ZnCd<sub>3</sub>SSe<sub>2</sub>Te (space group Amm2) by PET-OMAD-S (machine-learned potential) => formation enthalpy -0.50 eV/atom
Sr<sub>2</sub>TaO<sub>4</sub> (space group I4/mmm) by MACE-MPA-0 (machine-learned potential) => formation enthalpy -2.97 eV/atom
Y<sub>4</sub>Zr<sub>3</sub>O<sub>12</sub> (space group P-1) by SevenNet-l3i5+D3(BJ) (machine-learned potential) => formation enthalpy -3.56 eV/atom
Ni<sub>8</sub>B<sub>3</sub>C (space group P422) by RPA@r²SCAN => formation enthalpy -0.04 eV/atom
ScAg8 (space group I4/mmm) by PBEsol => formation enthalpy -0.08 eV/atom
Ta2AgF12 (space group P-1), sheet, 1 layer by r²SCAN+D3(BJ) => formation enthalpy -2.99 eV/atom
CdHgZn<sub>3</sub>Se<sub>5</sub> (space group Imm2) by SevenNet-l3i5 (machine-learned potential) => formation enthalpy -0.58 eV/atom
Mg<sub>2</sub>AgGaSe<sub>4</sub> (space group I-42m) by HSE06 => formation enthalpy -1.00 eV/atom
W<sub>2</sub>S<sub>2</sub>TeSe (space group Imm2) by r2SCAN (remark: doubtful: it includes the strain energy of another functional's geometry) => formation enthalpy -0.58 eV/atom
CoPtNi<sub>2</sub> (space group I-4m2) by MACE-MPA-0 (machine-learned potential) => formation enthalpy -0.08 eV/atom
Ta<sub>14</sub>SiGe (space group Cmmm) by PBEsol => formation enthalpy -0.04 eV/atom
Ti<sub>5</sub>Ru<sub>6</sub>Sb (space group Immm) by r2SCAN => formation enthalpy -0.75 eV/atom
SrLaGa<sub>2</sub> (space group P2<sub>1</sub>/m) by PBEsol => formation enthalpy -0.51 eV/atom
Fe<sub>5</sub>Ir<sub>6</sub>Ga (space group C2/m) by PBEsol (remark: not the ground state) => formation enthalpy -0.06 eV/atom
MnCo<sub>2</sub>Se<sub>6</sub> (space group C2/m) by HSE06 (remark: doubtful: it includes the strain energy of another functional's geometry) => formation enthalpy -0.32 eV/atom
KScTi<sub>2</sub>O<sub>6</sub> (space group C2/c) by r2SCAN => formation enthalpy -3.20 eV/atom
SrLaPd<sub>2</sub>As<sub>2</sub> (space group P-3m1) by r2SCAN => formation enthalpy -1.28 eV/atom
In<sub>2</sub>Ga<sub>2</sub>Al<sub>2</sub>AsSb<sub>5</sub> (space group P1) by PBEsol => formation enthalpy -0.12 eV/atom
YbMn<sub>2</sub>Ge<sub>2</sub> (space group I4/mmm) by mBEEF (remark: doubtful: it includes the strain energy of another functional's geometry) => formation enthalpy -0.41 eV/atom
CdPbAsSb (space group Cc) by r²SCAN+rVV10 (remark: doubtful: it includes the strain energy of another functional's geometry) => formation enthalpy 0.02 eV/atom
Nb8Rh (space group I4/mmm) by PET-MAD-S 1.6 (machine-learned potential) => formation enthalpy -0.14 eV/atom
La2Cu4GeSbP2 (space group I212121) by r²SCAN+SOC (remark: doubtful: it includes the strain energy of another functional's geometry) => formation enthalpy -0.71 eV/atom
SnGe2SiS8 (space group P2) by HSE06 => formation enthalpy -0.47 eV/atom
CaLaCo<sub>4</sub>As<sub>4</sub> (space group P4/mmm) by PBEsol => formation enthalpy -0.72 eV/atom